Formula; Case; Method; Remark; Reaction barrier with respect to the adsorbed initial state [eV]; E(TS) − E(separated reactants) [eV]; Reverse barrier height measured from the adsorbed product state [eV]; Overall energy barrier including desorption (largest rise from any state to a subsequent one) [eV]
low-cristobalite SiO2(101) carrying 4.9 single (Q³) SiOH groups per 100 Å²; "reaction Mg-O-H* + Sn(NMe2)4 → Mg-O-Sn(NMe2)3* + HNMe2 (next cycle's ligand exchange; following O-H* + MgCp2 → O-Mg(C5H5)* + CpH and then O-Mg(C5H5)* + H2O → O-Mg(OH)* + CpH; the grafted Mg is bonded to two O and one OH of the surface), in-plane supercell area of 1.63 nm²"; RPBE//r²SCAN+rVV10; "r2SCAN+rVV10 missed its lab check on barriers; a barrierless path may exist; the reference surface relaxed to a lower form; the starting fragment isn't quite the equation's"; 0.55; 0.35; 0.75; 0.55